First-principles data

CaTl2Br4 (calcium thallium bromide) (C2/m, No. 12) was studied in hybrid DFT (HSE06), where its calculated direct band gap equals 4.428 eV.
Within DFT (r2SCAN), MgLaYAl intermetallic (F-43m, No. 216) is found to have a density of states within about 0.4 eV of the Fermi energy of 0.605 states/eV per atom.
The point defect Va_Pd[0] in La2PdSi3 (lanthanum palladium silicide) (Fmmm, No. 69) (24-atom cell, chemical potentials of the pure elements) was studied in hybrid DFT (HSE06) (remark: doubtful: it includes the strain energy of another functional's geometry), where its defect formation enthalpy ΔH_f equals 2.65 eV.
Mo substituting for I (site 2 of 4) in NaAuI4O12 (P1) (1 in 8) was studied in DFT (r2SCAN), where its total spin magnetic moment of the cell equals 1 Bohr magnetons and its maximum spin magnetic moment on a single atom equals 0.491 Bohr magnetons.